crystal; functional; result
Pnma GeSe(100) on Pmn21 Cu3AsS4(010); r²SCAN+rVV10; "interface separation energy 0.350 J m⁻²; minimum interfacial distance 2.47 Å; interface dipole (ID) -0.242 eV"
L10 MnPt (110) on top of orthorhombic Bi2SiO5 (100); r²SCAN+rVV10; "minimum interfacial distance 1.83 Å; interface dipole (ID) 1.07 eV"